DFT results

At the revPBE level, CdCu$_{2}$O$_{3}$ (P3m1) (remark: doubtful: the smearing may have much effect on the result) shows a net magnetic moment μ of 0.00 μ_B/atom. According to DFT-PBEsol, MnFePdNi$_{5}$ (P4/mmm) (+1.6% biaxial strain in the (100) plane) has a net magnetic moment μ of 1.23 μ_B/atom. According to DFT-PBEsol, L12 Fe3Pt (Pm-3m) has a net magnetic moment μ of 2.05 μ_B/atom. When Fe3Pt (Pm-3m) is measured, the saturation moment per atom is 2.24 μB (Cu3Au type, 0 K, ordered state). According to DFT-r2SCAN, LiNiP$_{2}$O$_{7}$ (C2) (-1.6% biaxial strain in the (100) plane) has a net magnetic moment μ of 0.09 μ_B/atom. According to PBE+U, Gd$_{4}$EuGeSi$_{2}$ (I4/mcm) has a net magnetic moment μ of 4.73 μ_B/atom. At the DFT-PBEsol level, Hf$_{3}$Co$_{3}$Ge$_{2}$Si (P$\bar{6}$) (remark: doubtful) shows a net magnetic moment μ of 0.03 μ_B/atom. At the DFT-PBE level, LiReSbBi (I4/mmm) shows a net magnetic moment μ of 0.04 μ_B/atom. According to DFT-PBEsol, hexagonal Gd$_{2}$O$_{3}$ (-1% uniaxial strain along [11-20]) has a net magnetic moment μ of 2.80 μ_B/atom. According to DFT (LDA), VWS2Se2 (P3m1) (in the unit cell of TaWS2Se2) has a net magnetic moment μ of 0.07 μ_B/atom. At the DFT-r2SCAN level, rutile-type CrO$_{2}$ (started as rutile) shows a net magnetic moment μ of 0.67 μ_B/atom. In experiments on it, the saturation moment per atom is 0.677 μB (extrapolated to 0 K). According to DFT-HSE06, NaMnH$_{3}$ (Pm$\bar{3}$m) (-1.5% biaxial strain in the (111) plane) (remark: not the ground state) has a net magnetic moment μ of 0.00 μ_B/atom. According to PW91, Pb$_{2}$ZrRuO$_{6}$ (P4/mmm) has a net magnetic moment μ of 0.15 μ_B/atom. According to PBE+U, V$_{7}$SnO$_{12}$ (P1) has a net magnetic moment μ of 0.05 μ_B/atom. At the vdW-DF-C09 level, BiRuLa$_{2}$O$_{6}$ (R3) (at 2.5 GPa) shows a net magnetic moment μ of 0.10 μ_B/atom. At the DFT-r2SCAN level, CoAl$_{2}$ (P$\bar{3}$m1) shows a net magnetic moment μ of 0.29 μ_B/atom. At the DFT-PBEsol level, FeLa$_{2}$BiO$_{6}$ (R$\bar{3}$) (+0.8% uniaxial strain along [1-100]) shows a net magnetic moment μ of 0.50 μ_B/atom. According to DFT-PBE, NiCoAl (F$\bar{4}$3m) (-2.25% biaxial strain in the (001) plane, other dimensions held) (remark: doubtful) has a net magnetic moment μ of 0.39 μ_B/atom. At the PBE+D3(BJ) level, V$_{2}$Hf$_{2}$S$_{7}$Se (P3m1) shows a net magnetic moment μ of 0.17 μ_B/atom. At the DFT (LDA) level, TiCo$_{3}$ (I4/mmm) shows a net magnetic moment μ of 0.68 μ_B/atom. At the DFT-r2SCAN level, Fe$_{7}$Sn$_{4}$ (P$\bar{6}$m2) shows a net magnetic moment μ of 1.57 μ_B/atom. At the DFT-r2SCAN level, Rb$_{3}$NiF$_{6}$ (P$\bar{1}$) shows a net magnetic moment μ of 0.10 μ_B/atom. According to DFT (LDA), Co$_{5}$Cu (P$\bar{6}$2m) (+2.4% uniaxial strain along [1-100]) has a net magnetic moment μ of 1.28 μ_B/atom. At the DFT-PBEsol level, FeCoC2O6 (R-3) (-2.4% biaxial strain in the (0001) plane) shows a net magnetic moment μ of 0.70 μ_B/atom. At the mBJ level, Li2NiW2O8 (P-1) (+2% biaxial strain in the (010) plane) shows a net magnetic moment μ of 0.15 μ_B/atom. At the DFT-PBE level, a two-dimensional (2D) nanosheet of TiNbS$_{4}$ (on the lattice of CoNbS4) shows a net magnetic moment μ of 0.07 μ_B/atom. At the DFT-PBEsol level, MnNbSi$_{2}$ (P2$_{1}$) (-0.8% uniaxial strain along [010]) shows a net magnetic moment μ of 0.26 μ_B/atom. At the DFT-PBEsol level, GdYGe$_{2}$ (Amm2) (-0.5% biaxial strain in the (100) plane) shows a net magnetic moment μ of 1.80 μ_B/atom. According to DFT (LDA), HfFeCoNi (Pmm2) has a net magnetic moment μ of 0.86 μ_B/atom. At the LAK level, CoRhAl (P3m1) shows a net magnetic moment μ of 0.66 μ_B/atom. According to DFT-PBEsol, ScTiCu2 (P4/mmm) (-1.2% biaxial strain in the (001) plane) has a net magnetic moment μ of 0.14 μ_B/atom. According to DFT-PBE, V$_{2}$Se$_{5}$ (Pbam) (at 10 GPa) has a net magnetic moment μ of 0.21 μ_B/atom. According to DFT-PBE, Ti$_{3}$Cr$_{2}$Fe$_{2}$B$_{3}$ (R$\bar{3}$m) has a net magnetic moment μ of 0.00 μ_B/atom.